schafarzikite-type NiSb₂O₄ by r2SCAN+U -> MFP above which phonons contribute half of κ_L at 300 K from the Boltzmann transport equation with r²SCAN+U 23.4 nm, 4-phonon to total scattering rate ratio τ_4ph⁻¹/τ_tot⁻¹ for heat-carrying modes (phonon BTE, r2SCAN+U, 300 K) 20.0 %
copper vanadium oxide Cu₃V₂O₈ (P2₁/c) by r2SCAN+U -> MFP above which phonons contribute half of κ_L at 300 K from the Boltzmann transport equation with r²SCAN+U 50.2 nm, 4-phonon to total scattering rate ratio τ_4ph⁻¹/τ_tot⁻¹ for heat-carrying modes (phonon BTE, r2SCAN+U, 300 K) 10.6 %
zinc nickel tantalum oxide Zn₂NiTa₂O₈ (C2/c) by r2SCAN+U -> MFP above which phonons contribute half of κ_L at 300 K from the Boltzmann transport equation with r²SCAN+U 51.0 nm, 4-phonon to total scattering rate ratio τ_4ph⁻¹/τ_tot⁻¹ for heat-carrying modes (phonon BTE, r2SCAN+U, 300 K) 6.2 %
chromium vanadium oxide CrVO₃ (R3c) by r2SCAN+U -> MFP above which phonons contribute half of κ_L at 300 K from the Boltzmann transport equation with r²SCAN+U 62.7 nm, 4-phonon to total scattering rate ratio τ_4ph⁻¹/τ_tot⁻¹ for heat-carrying modes (phonon BTE, r2SCAN+U, 300 K) 2.0 %